{"formula": "Ge6 Nb2 Ta1", "sg": "C222, #21", "xc": "DFT (PBE)", "K0 [GPa]": 146}
{"formula": "Ba1 O6 Sn1 Sr1 Ti1", "sg": "F-43m, #216", "case": "Na_Ba defect, substituted fraction x = 1/4", "xc": "DFT (r2SCAN)", "remark": "doubtful: it includes the strain energy of another functional's geometry", "ΔE_sub [eV]": 5.1}
{"formula": "Ge1 O4 Sn3", "sg": "I4mm, #107", "case": "2D sheet, 2-layer stack", "xc": "HSE06@PBE", "calculated smallest direct gap [eV]": 2.001}
{"formula": "(11-20) In2 P1 Sb1 surface", "sg": "P3m1, #156", "case": "d_slab = 8.7 Å", "xc": "DFT (PBEsol)", "electron affinity χ [eV]": 3.9}
{"formula": "GeSi2O6", "sg": "C222", "xc": "rigid-ion Morse (force field)", "mean atomic volume [Å3/atom]": 15}
{"formula": "Ba2PbTiO6", "sg": "Cm", "xc": "hybrid DFT (HSE06)", "calculated widest band gap in the vicinity of the Fermi level [eV]": 2.005, "calculated electronic gap between occupied and empty levels [eV]": 2.005}
{"formula": "(110) B1 MgSe surface", "case": "d_slab = 7.8 Å", "xc": "DFT (PBEsol)", "ionisation energy [eV]": 5.1}
{"formula": "(11-20) CuPt-ordered GaAlAs2 surface", "sg": "R3m, #160", "case": "d_slab = 8.0 Å", "xc": "hybrid DFT (HSE06)", "calculated smallest direct gap [eV]": 2.200}
{"formula": "Ag3 Sb1", "sg": "Pmmn, #59", "case": "+2% biaxial strain in the (010) plane", "xc": "DFT (PBEsol)", "D(E) averaged from about 0.4 eV below to about 0.4 eV above EF [states/eV per atom]": 0.252}
{"formula": "Pd1 Si2 Ti1", "sg": "Pmn2_1, #31", "xc": "DFT (PBE)", "mean atomic volume [Å3/atom]": 15}
{"formula": "rock salt HfN", "case": "C_N defect, substituted fraction x = 1/16", "xc": "DFT (PBE)", "remark": "doubtful: it includes the strain energy of another functional's geometry", "ΔE_sub [eV]": 1.3}
{"formula": "Te", "sg": "Cmmm", "case": "(100) surface, 11.3 Å film", "xc": "DFT (r2SCAN)", "calculated Eg [eV]": 0.0, "experiment": "bulk Te (P3121): band gap 0.33 eV (298 K)"}